tetragonal (P42/nmc) ZrO2 with Si on 6.25% of the cation sites, clamped to the polar phase's (111) plane at +2% biaxial strain, in its own lowest orientation, one quasi-random Zr30Si2O64 cell / r2SCAN (remark: not checked against measurements; the tetragonal cell is distorted, and is tetragonal only on average) / mean optical permittivity 4.90
2×1-reconstructed clean Ge(001), reaction SiHCl3(g) → SiHCl2* + Cl* (dissociative adsorption; the two halves go to the two atoms of one dimer) at whichever two nearby dimer atoms give the lowest path (bare Ge and bare Ge), A = 2.56 nm² per surface cell / r²SCAN+rVV10 (remark: not checked against measurements) / adsorption energy before reaction (negative if bound) -0.42 eV / reaction energy (from the separated reactants to the product) -1.63 eV
clean RuO2(110), reaction H2 → H* + H*, A = 1.18 nm² per cell / r²SCAN+rVV10 (remark: r2SCAN+rVV10's magnetism here may be an artefact) / length of the new H-O bond in the product 0.97 Å
amorphous In-Zn oxide (In:Zn = 1:3), O atom (bonded to 1 In and 3 Zn; 3.09 Å from the defect) at an O vacancy holding one H (charge +1; as H on metal; the missing O was bonded to 1 In and 3 Zn; nearest metals Zn at 1.7 Å, In at 2.1 Å, Zn at 2.2 Å, Zn at 2.5 Å and Zn at 3.1 Å) / r2SCAN (remark: not checked against measurements; a learned potential made the glass; without the cell's charged background, about 0.2 eV higher per unit of positive charge; with the core hole its sign may differ) / initial-state O 1s binding-energy shift (relative to its element's mean in the defect-free film) 0.44 eV / initial-state O 1s binding-energy shift (relative to the same atom without the defect) 0.25 eV
pseudomorphic Nb on bare c-TaN(100) / rev-vdW-DF2 (remark: the same calculation in r2SCAN+rVV10 missed its lab check on wetting; depends on the slab's thickness, as the crystal is unstable; a soft, vacancy-free slab, unlike the real crystal; the slab's layers can slide, which moves energies by 0.2 eV) / energy per atom to add monolayer 1 from the unstrained bulk metal (negative if it wets) 0.39 eV / energy per atom to add monolayer 2 from the unstrained bulk metal 0.06 eV / change in surface energy from the first monolayer, against the bulk metal 0.65 J/m²
gas-phase dissociative ionization e⁻ + Sn(OH)(OiPr) → Sn(OiPr)⁺ + OH + 2 e⁻ / PBE0-D3(BJ)//ωB97X-D3(BJ) (remark: not checked against measurements) / thermochemical threshold energy at 0 K 10.29 eV
Ru (0001), bare, bis(cyclopentadienyl)ruthenium adsorbed on a full inhibitor layer of butanethiol (bound by BuSH → C4H9S* + ½ H2; 5.7 per nm²), less one molecule per cell,, A = 1.57 nm² per cell / transition-state theory on rev-vdW-DF2//r²SCAN+rVV10 (remark: not checked against measurements; with estimated vibrations) / log10 of the rate constant of molecular desorption in s⁻¹ (150 °C) 12.5
an isolated pair of neutral Al and Rb atoms, lowest electronic state found, spin-unrestricted / scalar-relativistic r²SCAN / expectation value of S² (0.2 Å apart) 0.00 / expectation value of S² (0.25 Å apart) 2.00 / expectation value of S² (0.3 Å apart) 6.01 / expectation value of S² (0.35 Å apart) 6.01 / expectation value of S² (0.4 Å apart) 2.00 / expectation value of S² (0.45 Å apart) 0.00
parallel two-layer stack of PtSe2 on HfS2 during interlayer slip from the AbC AbC state to the AbC BcA state, atomic planes listed from the bottom, A/B/C for anions, layers strained to share one in-plane unit cell / r²SCAN+rVV10 (remark: not checked against measurements) / lattice constant 3.657 Å / biaxial strain of the HfS2 layer 0.82 % / biaxial strain of the PtSe2 layer -0.82 % / change in the electrostatic potential step (vacuum above minus below) 58.3 mV / switchable 2D polarization (half the magnitude of the change in the vertical dipole per area) 0.258 pC/m / interlayer binding energy (in AbC AbC stacking) 17.76 meV/Å²
Si, complex formed by substitutional S and substitutional Al, charge 0, spin 1/2, about Cs symmetry, nucleus: Si with 4 Si at 2.35 to 2.36 Å, 5.77 Å from the atom with the most spin, mean of 2 alike / DD-PBE0 on HSE06 geometries / net spin on the atom (in its Voronoi cell) 0.017 electrons
amorphous indium gallium zinc oxide with an atomic ratio of In:Ga:Zn = 2:1:2, O atom (bonded to 2 In, 1 Ga and 1 Zn at 1.85 to 2.31 Å), melt-quench model no. 2, without defects / r²SCAN with semicore states (remark: such values missed their lab check; a learned potential made the glass) / quadrupole coupling C_Q of ¹⁷O 2.77 MHz
a single Cu adatom at a B step (with a triangular microfacet) of Rh(111) / RPBE / energy at the step's foot relative to the terrace -0.533 eV